Simulation summary

formula  symmetry  case  functional  remark  result
Te4BiAs3Cl4  Cm  -  rVV10  -  hole mass (harmonic mean over directions) 0.549 m_e; energy of mixing from TeAsCl and TeBiCl in the P63mc structure 7.351 meV/atom
Sn4ZrHf2Au4  Fmm2  Zn incorporated on the Sn sublattice (site 1 of 2), 1 of 12 replaced  HSE06  -  theoretical widest gap near the Fermi level 0.202 eV
Sr2PdCu4Sb3  C222  As substituting for Sb (4-fold site), 1 in 9  r2SCAN  -  lattice constant a 6.251 Å; lattice constant b 6.258 Å; lattice constant c 10.61 Å; mean distance from the doped site to its 4 nearest neighbours 2.436 Å; change in volume per atom -1.176 %
Ag4Cd2Ge2SeSTe6  Pm  -  LDA  doubtful: it includes the strain energy of another functional's geometry  energy of mixing from Ag2CdGeSeTe3 and Ag2CdGeSTe3 in the Ama2 structure -0.625 meV/atom
AlFeGe  I4mm  As incorporated on the Ge sublattice, 1 of 9 replaced  LDA  doubtful: it includes the strain energy of another functional's geometry  substitution energy 0.52 eV
Ca2Au3Zn6  P31m  neutral Ca vacancy, 33-atom cell  SOGGA  -  density of states within about 0.4 eV of the Fermi level 0.411 states/eV per atom
PdRaO2  Cmcm  N incorporated on the O sublattice, 1 of 16 replaced  HSE06  -  substitution energy 3.70 eV
ordered Hf0.5Ti0.5VSe4  -  neutral antisite Hf on the vanadium sublattice in a sheet, 36-site supercell  BEEF-vdW  doubtful  spin polarisation near the Fermi level 47.52 %; net spin moment of the cell 6.031 μB; largest spin moment on one atom 1.202 μB